Relaxed structures from a DFT study of the gas-phase protolysis Zr(NH2)Cl3 + NH3 → Zr(NH2)2Cl2 + HCl

They can include metastable forms and fragments. Learned potentials proposed many of the starting structures.

A free molecule (3 Cl, 2 H, 1 N and 1 Zr atoms, singlet), relaxed in ωB97X-D3(BJ):
7
pbc="F F F"
Zr 0.256 0.66 0.097
Cl 0.004 1.207 2.355
Cl -0.917 2.076 -1.334
Cl 2.544 0.628 -0.39
N -0.484 -1.167 -0.184
H -1.151 -1.415 -0.905
H -0.252 -1.989 0.361

The reactants' complex (3 Cl, 5 H, 2 N and 1 Zr atoms, singlet), relaxed in ωB97X-D3(BJ):
11
pbc="F F F"
Zr -0.056 0.959 -0.419
Cl -0.885 1.938 1.584
Cl -0.914 2.393 -2.081
Cl 2.288 1.082 -0.802
N -1.008 -0.686 -1.094
H -1.599 -0.626 -1.915
H -1.01 -1.635 -0.75
N 0.699 -0.686 1.179
H -0.064 -1.086 1.717
H 1.231 -1.436 0.747
H 1.318 -0.216 1.834
